First-principles data

r²SCAN run on ordered SnS0.6Te0.4 [Immm, orthorhombic] finished: ρ_calc = 5.684 g/cm3, average nearest-neighbor distance = 2.939 Å, lattice constant a = 4.255 Å, lattice parameter b = 6.098 Å, length of lattice vector c = 21.28 Å, avg. NN distance at the Sn site (6 neighbors) = 3.026 Å
PBEsol run on YCsO2 [P63/mmc] finished: median of the optical transition energies = 8.472 eV